DFT results

Q: What does r2SCAN+U+rVV10 give for LiTl2MnCl5 (Cmc2_1, orthorhombic)?
A: The sizes of spin moments (with spin-orbit coupling, Mn) is 4.47 μB.

Task: estimate the r²SCAN result for EuHgPb (P6_3mc, hexagonal).
Answer: sizes of spin moments (with spin-orbit coupling, Eu) 6.88 μB

Q: What does r2SCAN+rVV10 give for Li2PuBr6 (P-31m)?
A: The sizes of spin moments (with spin-orbit coupling, Pu) is 3.82 μB and the net spin moment (with spin-orbit coupling) is 3.88 μB per formula unit.

Task: estimate the r2SCAN+U result for RbKPuBr6 (Cc, monoclinic).
Answer: sizes of spin moments (with spin-orbit coupling, Pu) 3.83 μB and net spin moment (with spin-orbit coupling) 3.87 μB per formula unit

Q: What does r2SCAN+U+rVV10 give for CsBiCo2Br8 (R-3, rhombohedral)?
A: The sizes of spin moments (with spin-orbit coupling, Co) is 2.57 μB.

Q: What does r2SCAN+rVV10 give for GdAt3 (R-3)?
A: The sizes of spin moments (with spin-orbit coupling, Gd) is 7.00 μB.

Task: estimate the r²SCAN result for TiVWMn (F-43m, cubic).
Answer: sizes of spin moments (with spin-orbit coupling, V) 1.18 μB, sizes of spin moments (with spin-orbit coupling, W) 0.35 μB, sizes of spin moments (with spin-orbit coupling, Mn) 1.01 μB and net spin moment (with spin-orbit coupling) 1.76 μB per formula unit

Q: What does r²SCAN give for AgIrSbO6 (P-31c, trigonal)?
A: The sizes of spin moments (with spin-orbit coupling, Ir) is 0.71 μB.

Q: What does r2SCAN+rVV10 give for Tl2MnSnTe4 (I-42m)?
A: The sizes of spin moments (with spin-orbit coupling, Mn) is 4.39 μB.

Q: What does r2SCAN+U give for BiScCr2O6 (R3, rhombohedral)?
A: The sizes of spin moments (with spin-orbit coupling, Cr) is 2.42 μB.

Q: What does r2SCAN+rVV10 give for K3UPu2S6 (C2/m, monoclinic)?
A: The sizes of spin moments (with spin-orbit coupling, U) is 2.28 μB, the sizes of spin moments (with spin-orbit coupling, Pu) is 4.65 μB and the net spin moment (with spin-orbit coupling) is 12.58 μB per formula unit.

Task: estimate the r2SCAN+U result for MnIO2 (R-3m, rhombohedral).
Answer: sizes of spin moments (with spin-orbit coupling, Mn) 4.12 μB

Q: What does r2SCAN+U give for Sr2FeTaO6 (P21/c)?
A: The sizes of spin moments (with spin-orbit coupling, Fe) is 4.03 μB.

Q: What does r²SCAN give for RbCoNp2S4 (Cmcm, orthorhombic)?
A: The sizes of spin moments (with spin-orbit coupling, Co) is 1.81 μB, the sizes of spin moments (with spin-orbit coupling, Np) is 3.46 μB and the net spin moment (with spin-orbit coupling) is 5.75 μB per formula unit.

Task: estimate the r²SCAN result for CoPt3 (P-6m2, hexagonal).
Answer: sizes of spin moments (with spin-orbit coupling, Co) 2.28 μB and net spin moment (with spin-orbit coupling) 3.12 μB per formula unit

Task: estimate the r²SCAN result for CoIn2Sn (Cmcm, orthorhombic).
Answer: sizes of spin moments (with spin-orbit coupling, Co) 0.73 μB and net spin moment (with spin-orbit coupling) 0.58 μB per formula unit

Task: estimate the r2SCAN+U result for AcCoOsO6 (P312, trigonal).
Answer: sizes of spin moments (with spin-orbit coupling, Os) 0.81 μB and net spin moment (with spin-orbit coupling) 1.91 μB per formula unit

Q: What does r²SCAN give for MgCrPuO6 (P2_1/c, monoclinic)?
A: The sizes of spin moments (with spin-orbit coupling, Cr) is 0.84 μB and the sizes of spin moments (with spin-orbit coupling, Pu) is 2.42 μB.

Task: estimate the r²SCAN result for La6IrO12 (R-3).
Answer: sizes of spin moments (with spin-orbit coupling, Ir) 1.15 μB

Task: estimate the r2SCAN+U+rVV10 result for Tl2AgCrI6 (R3, rhombohedral).
Answer: sizes of spin moments (with spin-orbit coupling, Cr) 3.20 μB and net spin moment (with spin-orbit coupling) 3.03 μB per formula unit

Q: What does r2SCAN+U give for La6PuO12 (R-3)?
A: The sizes of spin moments (with spin-orbit coupling, Pu) is 1.98 μB and the net spin moment (with spin-orbit coupling) is 1.88 μB per formula unit.

Task: estimate the r²SCAN result for ZrTaCr (Imma, orthorhombic).
Answer: sizes of spin moments (with spin-orbit coupling, Cr) 2.39 μB

Task: estimate the r²SCAN result for NiRhPt (Cmcm).
Answer: sizes of spin moments (with spin-orbit coupling, Ni) 1.02 μB, sizes of spin moments (with spin-orbit coupling, Rh) 0.79 μB, sizes of spin moments (with spin-orbit coupling, Pt) 0.36 μB and net spin moment (with spin-orbit coupling) 2.08 μB per formula unit

Q: What does r²SCAN give for TaCo2Ni (R-3m, rhombohedral)?
A: The sizes of spin moments (with spin-orbit coupling, Ta) is 0.19 μB, the sizes of spin moments (with spin-orbit coupling, Co) is 0.71 μB and the net spin moment (with spin-orbit coupling) is 0.97 μB per formula unit.

Task: estimate the r²SCAN result for Mg3NpN4 (I4/mmm, tetragonal).
Answer: sizes of spin moments (with spin-orbit coupling, Np) 0.99 μB

Task: estimate the r²SCAN result for CeAc2N3 (Cmc2_1, orthorhombic).
Answer: sizes of spin moments (with spin-orbit coupling, Ce) 0.69 μB

Task: estimate the r2SCAN+rVV10 result for Cs3NpS4 (Cmmm, orthorhombic).
Answer: sizes of spin moments (with spin-orbit coupling, Np) 2.18 μB and sizes of spin moments (with spin-orbit coupling, S) 0.10 μB

Task: estimate the r²SCAN result for MnRhIr6 (P4/mmm, tetragonal).
Answer: sizes of spin moments (with spin-orbit coupling, Mn) 3.37 μB

Q: What does r2SCAN+rVV10 give for LiTlUSe3 (Cmcm, orthorhombic)?
A: The sizes of spin moments (with spin-orbit coupling, U) is 1.86 μB.

Task: estimate the r²SCAN result for Hf2Fe (Fd-3m, cubic).
Answer: sizes of spin moments (with spin-orbit coupling, Fe) 2.14 μB

Q: What does r2SCAN+rVV10 give for MnGa2Te3S (P1)?
A: The sizes of spin moments (with spin-orbit coupling, Mn) is 4.17 μB.

Task: estimate the r2SCAN+rVV10 result for K2Ce2HfS6 (C2/m, monoclinic).
Answer: sizes of spin moments (with spin-orbit coupling, Ce) 0.96 μB and net spin moment (with spin-orbit coupling) 1.98 μB per formula unit